Computed values

formula	space group	system	functional	result
monoclinic ordered PdSe1.5S0.5	P2_1	+0.75% equibiaxial strain in (001)	rev-vdW-DF2	distance from Se to its farthest first-shell neighbor 2.516 Å; lattice strain perpendicular to the (001) planes -1.710 %
orthorhombic CdSSe4	Pmn2_1	-	r2SCAN+D3(BJ)	distance from Se to its farthest first-shell neighbor 2.918 Å